[optB88-vdW//rev-vdW-DF2] the reaction BH3* → BH2* + H* on Ru(0001) precovered with 11.8 O per nm², 1.02 nm² cell (remark: not checked against measurements): energy change of the surface reaction, each species adsorbed on its own = -0.02 eV
[HSE06+rVV10 on r²SCAN+rVV10 geometries] one Pb atom on free-standing monolayer 1H-WSe2 with a vacancy of one W and all its six Se neighbours, where it lands, in a periodic sheet of 74 atoms: highest occupied eigenvalue aligned to the electrostatic vacuum potential on the atom's side = -5.54 eV, energy of the lowest unoccupied state referenced to the atom-side vacuum level = -4.88 eV
[r²SCAN on HSE06 geometries] monoclinic zirconia in P21/c, Cr substituting for Zr (CrZr), charge -1, spin 3/2, about C1 symmetry, nucleus: Zr with 7 O at 2.05 to 2.27 Å, 3.12 Å from the atom with the most spin (remark: not checked against measurements): quadrupole interaction constant eQV_zz/h for zirconium-91 = -22.9 MHz
[harmonic transition-state theory on r²SCAN+rVV10//rev-vdW-DF2] surface step Rh(acac)(CO)2* → Rh(acac)(CO)* + CO* on Al-precovered Rh(211) (5.6 Al/nm²), 1.78 nm² cell, acac: acetylacetonate (remark: the same calculation in rev-vdW-DF2 missed its lab check on clean surfaces' barriers; the slab's lower magnetic state isn't used; may be too fast, as any rise to the separated fragments isn't counted): log10 of the reactive uptake coefficient per gas-surface collision at T = 300 °C = 0.0
[transition-state theory on rev-vdW-DF2//r²SCAN+rVV10] clean Pt(111), reaction WCl4* → WCl3* + Cl* (further dissociation; following WCl5 → WCl4* + Cl*; the grafted W is bonded to three Pt of the surface), in-plane supercell area 1.07 nm² (remark: not checked against measurements; its electronic state is in doubt): log₁₀ of the first-order rate constant for barrier crossing at 100 °C, in s⁻¹ = 10.1, log₁₀ of the first-order rate constant for barrier crossing at 200 °C, in s⁻¹ = 10.6, log₁₀ of the first-order rate constant for barrier crossing at 300 °C, in s⁻¹ = 11.0, log₁₀ of the first-order rate constant for barrier crossing at 400 °C, in s⁻¹ = 11.2
[rev-vdW-DF2] an adlayer of atomic P on Al/Ru-terminated RuAl(110), 1.01 nm² cell (remark: at best metastable in rev-vdW-DF2; a forced packing, past saturation): φ (coverage 17.8 nm⁻²) = 4.56 eV, Bader net charge per adsorbed species (mean) at 17.8/nm² = -0.17 e
[HSE] beta-silicon nitride, Hf substituting for Si paired with B substituting for Si (HfSi–BSi), charge 0, spin 1/2, about Cs symmetry, nucleus: N with 3 Si at 1.75 to 1.76 Å, 2.82 Å from the atom with the most spin, mean of 2 alike: ¹⁴N principal hyperfine coupling constant (smallest in magnitude) = 1.74 MHz, principal component of A(¹⁴N) with the second-largest magnitude = 1.77 MHz, A(¹⁴N) principal value (largest in magnitude) = 15.3 MHz, core contribution to A_iso(¹⁴N) = -4.36 MHz
[PBEsol (partly with r²SCAN force constants) + T-matrix and Boltzmann transport] indium gallium zinc oxide in R3m, Ag substituting for In (AgIn), ordered structural model, uncharged defects at 1 × 10²⁶ m⁻³, 2 unpaired electrons per defect, orientation-averaged (remark: the same calculation in r2SCAN missed its lab check; leaves out scattering by the defect's spin or reorientation; the change in the bonds probably reaches beyond the atoms calculated; the real, disordered material conducts heat much less well): κ_lat at 300 K with boundary scattering (L = 20 nm) = 5.27 W/m-K, κ_lat at 300 K with boundary scattering (L = 100 nm) = 9.29 W/m-K, κ_lat at 300 K with boundary scattering (L = 1000 nm) = 15.5 W/m-K
[PBEsol on HSE06 geometries] wurtzite aluminum nitride in P63mc, Ru substituting for Al (RuAl), charge 0, spin 1/2, about C1 symmetry, nucleus: Al with 4 N at 1.84 to 1.89 Å, 3.21 Å from the atom with the most spin (remark: the isotropic part lacks core polarization): ²⁷Al isotropic hyperfine coupling constant = 24.0 MHz, axial part b of the aluminum-27 hyperfine interaction (A∥ = A_iso + 2b) = 1.61 MHz
[r²SCAN-D4/SMD//B3LYP-D4] H3PO4-induced splitting of GaF2(H2O)-NHGa(OH)2(H2O) (GaN model cluster) at its Ga–N bond under aqueous conditions, 3 additional explicit water molecules, 1 M etchant, pathway in which the metal first binds the incoming group (remark: this method missed its lab check; the change with temperature is unreliable; the metal has fewer neighbors than in many solids, so may react far more easily than its film; the metal may hold too few waters; ωB97M-V's barriers on metals are below measured ones; forms with a further bridge, which can be much lower, were left out): common logarithm of the transition-state theory (TST) rate per bond per second in 1 molar etchant at 80 °C = 3.1, common logarithm of the transition-state theory (TST) rate per bond per second in 1 molar etchant at 160 °C = 4.9
[r²SCAN on r²SCAN+rVV10 geometries] bare, unpassivated (-111) surface of the monoclinic polymorph of HfO2, adsorbed product of the step TiCl3* → TiCl2* + Cl* (earlier: TiCl4 dissociates at its bond to Cl), adsorption density 0.76 nm⁻² (remark: the product may have lower forms): ΔE_vac (adsorbate-covered minus adsorbate-free surface) = 0.64 eV
[r²SCAN] amorphous In-Zn oxide (In:Zn = 1:2), O atom (neighbours Zn at 1.96 Å (which has 5 O), Zn at 1.97 Å (4 O), In at 2.13 Å (6 O), In at 2.25 Å (6 O)), defect-free, quenched sample 5 (remark: not checked against measurements; a learned potential made the glass): initial-state O 1s core-level binding energy shift relative to the O average in the defect-free film = -0.57 eV
[r²SCAN] amorphous Ga2O3, 14 O atoms (those within 4 Å of the defect) at an O vacancy holding one H (charge -1; as H on metal; the missing O was bonded to 3 Ga; nearest metals Ga at 2.0 Å, Ga at 2.0 Å, Ga at 2.6 Å, Ga at 2.7 Å and Ga at 3.0 Å) (remark: not checked against measurements; a learned potential made the glass; metals trap two of the electrons; without the cell's charged background, about 0.2 eV higher per unit of positive charge): average initial-state O 1s core-level binding energy shift relative to the same atoms in the defect-free structure = -0.21 eV
[ωB97M-V//PBE0-D3(BJ)] gas-phase reaction cyclo[CH2CH2CHCHCHCHCHCH] → cyclo[CH2CHCHCHCHCHCHCH] + H: heat of reaction, ΔH, at 298 K = 241.5 kJ/mol
[r²SCAN molecular dynamics] gallium nitride in P63mc, PKA on the Ga sublattice, WZ, PKA coordinated by 4 N, 192 atoms, 0 K, [-0.73 1 -0.27 -0.28] recoil, 43° to a PKA→bonded neighbor vector, impact parameter b = 1.0 Å for N 3.6 Å downrange, single run, E_PKA = 61.6 eV: potential energy relative to the perfect crystal at 5.17 fs = 3.86 eV, potential energy relative to the perfect crystal at 7.8 fs = 6.71 eV, potential energy relative to the perfect crystal at 11.43 fs = 9.30 eV, potential energy relative to the perfect crystal at 17.21 fs = 17.97 eV, potential energy relative to the perfect crystal at 25.97 fs = 20.80 eV, potential energy relative to the perfect crystal at 38.97 fs = 28.02 eV
[HSE06 on r²SCAN geometries] amorphous Ga-Zn-O with Ga:Zn = 1:5, metal with the most spin at an O vacancy (charge +1) (remark: not checked against measurements; a learned potential made the glass; this method's Ga and In couplings were 30 to 70% too small in two measured radicals; the isotropic part lacks core polarization; such forms are almost never the stable ones; some sites aren't minima in HSE06; some sites have a separate and much higher structure than the next lower charge's): isotropic ⁶⁹Ga hyperfine coupling, mean over 17 sites where that is Ga = 1408 MHz, isotropic ⁶⁹Ga hyperfine coupling, lowest of 17 sites where that is Ga = 503 MHz, isotropic ⁶⁹Ga hyperfine coupling, highest of 17 sites where that is Ga = 2111 MHz, spread (1σ) of the ⁶⁹Ga Fermi contact coupling constant over 17 sites where that is Ga = 538 MHz